{"formula": "Gd dopant on the Hf site at the 180° (010) domain wall in orthorhombic Pca2_1 Hf0.5Zr0.5O2", "case": "tetragonal pattern preserved, polar layers aligned, layered cation ordering alternating along c, charge state -1, defect at (0, 0, 0) in the nonpolar parent cell, one defect per 53 Å² of wall area", "xc": "r²SCAN+rVV10", "shortest bond of Gd (at its best place at the wall) [Å]": 2.23, "Bader charge of Gd (at its best place at the wall) [e]": 2.21, "shortest bond of Gd (in its preferred domain) [Å]": 2.18, "Bader charge of Gd (in its preferred domain) [e]": 2.20}
{"formula": "Gd in place of Hf at the 180° domain wall on (010) in polar orthorhombic (Pca21) HfO2", "case": "with the tetragonal pattern reversed and the polar layers in register, which is locally Pbca, charge -1, defect at (0, 0, 0) of the non-polar parent's cell, one defect per 53 Å² of wall", "xc": "r²SCAN+rVV10", "shortest bond of Gd (at its best place at the wall) [Å]": 2.18, "Bader charge of Gd (at its best place at the wall) [e]": 2.20, "shortest bond of Gd (in its preferred domain) [Å]": 2.17, "Bader charge of Gd (in its preferred domain) [e]": 2.20}